Task: estimate the r²SCAN result for an O atom (bonded to 1 In, 1 Ga and 2 Zn; 3.00 Å from the defect) at interstitial H (charge +1; as a hydroxyl; nearest metals Ga at 2.4 Å, Zn at 2.5 Å, In at 2.7 Å, Ga at 2.8 Å and In at 3.1 Å) in InGaZnO4 in the amorphous phase (remark: not checked against measurements; a learned potential made the glass; without the cell's charged background, about 0.2 eV higher per unit of positive charge; with the core hole its sign may differ).
Answer: initial-state O 1s binding-energy shift (relative to its element's mean in the defect-free film) 0.12 eV and initial-state O 1s binding-energy shift (relative to the same atom without the defect) 0.09 eV